Computed values

reaction SiH(SiH$_3$)(OH)-SiH$_3$ + HF (Si-Si cleavage, aqueous, Si cluster model), explicit solvation by 3 further H2O, 1 mol dm⁻³ etchant, by an associative mechanism
functional: LC-ωPBE-D3(BJ)/SMD//B3LYP-D4
remark: this method missed its lab check
ΔG‡(25 °C, largest rise from reactants or any earlier minimum): 102.6 kJ/mol
log₁₀(k$_{TST}$/s⁻¹) per bond (25 °C, [etchant] = 1 M): -5.2

aqueous-phase silicon–nitrogen bond scission by F⁻ in silicon oxynitride modeled as the Si(OSiH$_3$)$_2$(OH)-NHSiH$_3$ cluster, explicit solvation by 3 further H2O, 1 mol dm⁻³ etchant, by an associative mechanism
functional: LC-ωPBE-D3(BJ)/SMD//B3LYP-D4
remark: this method missed its lab check; ωB97M-V's Si-N barriers are far below those from measured etch rates
ΔG‡(25 °C, largest rise from reactants or any earlier minimum): 71.3 kJ/mol
log₁₀(k$_{TST}$/s⁻¹) per bond (25 °C, [etchant] = 1 M): 0.3

the aqueous cleavage of the Ge-O bond of GeF3-OSiH3 (a cluster model of SiGe's oxide) by F⁻, 3 further explicit waters, etchant at 1 mol/L, associative path
functional: ωB97M-V/C-PCM//B3LYP-D4
remark: this method missed its lab check
ΔG‡(25 °C, largest rise from reactants or any earlier minimum): 47.8 kJ/mol
log₁₀(k$_{TST}$/s⁻¹) per bond (25 °C, [etchant] = 1 M): 4.4

aqueous-phase Si–O bond scission by HF + H$_3$O⁺ in the SiO$_2$ model cluster SiF$_3$-OSiH$_3$, 3 extra explicit H2O, [preassociated etchant] = 1 M, associative alternative to the lowest-energy path found
functional: ωB97M-V/C-PCM//B3LYP-D4
remark: this method missed its lab check
ΔG‡(25 °C, largest rise from reactants or any earlier minimum): 52.9 kJ/mol

the aqueous cleavage of the Si-N bond of Si(OH)3-NH2 (a cluster model of silicon nitride) by water (helped by NH4⁺), 3 further explicit waters, etchant at 1 mol/L, associative path
functional: ωB97M-V/SMD//B3LYP-D4
remark: this method missed its lab check; ωB97M-V's Si-N barriers are far below those from measured etch rates
ΔG‡(25 °C, largest rise from reactants or any earlier minimum): 37.7 kJ/mol
log₁₀(k$_{TST}$/s⁻¹) per bond (25 °C, [etchant] = 1 M): 6.2
log k$_2$ (Eyring, per bond, k$_2$ in M⁻¹ s⁻¹, 25 °C, infinite dilution): 6.2

water-induced Mo–O bond scission in aqueous MoO$_2$(OH)-OMoO$_2$OH (a molecular model of MoO$_3$), +3 explicit H2O, pure H2O, hydrolysis
functional: LC-ωPBE-D3(BJ)/SMD//B3LYP-D4
remark: this method missed its lab check; rough, as its top isn't a saddle; the metal has fewer neighbors than in many solids, so may react far more easily than its film; the metal may hold too few waters; ωB97M-V's barriers on metals are below measured ones; forms with a further bridge, which can be much lower, were left out
ΔG‡(25 °C, largest rise from reactants or any earlier minimum): 21.6 kJ/mol
log10(k$_{Eyring}$/s⁻¹) per bond at 25 °C in pure water: 9.0

aqueous oxidation of the Si-Si bond of Si(GeH3)2(OH)-SiH3 (a cluster model of SiGe) by peracetic acid, extra explicit H2O: 3, etchant: 1 mol/L, reaction type: multistep oxidation
functional: PBE0-D3(BJ)/SMD//B3LYP-D4
remark: this method missed its lab check
ΔG‡(25 °C, largest rise from reactants or any earlier minimum): 79.3 kJ/mol
log₁₀(k$_{TST}$/s⁻¹) per bond (25 °C, [etchant] = 1 M): -1.1

acid hydrolysis of the Sn–O bond in the SnO$_2$ cluster model Sn(OH)$_3$-OSn(OH)$_3$ by aqueous H$_3$O⁺, 6 additional explicit water molecules, 1 M etchant, hydrolysis
functional: PBE0-D3(BJ)/SMD//B3LYP-D4
remark: this method missed its lab check; the metal has fewer neighbors than in many solids, so may react far more easily than its film; the metal may hold too few waters; ωB97M-V's barriers on metals are below measured ones; forms with a further bridge, which can be much lower, were left out
ΔG‡(25 °C, largest rise from reactants or any earlier minimum): 38.3 kJ/mol
log₁₀(k$_{TST}$/s⁻¹) per bond (25 °C, [etchant] = 1 M): 6.1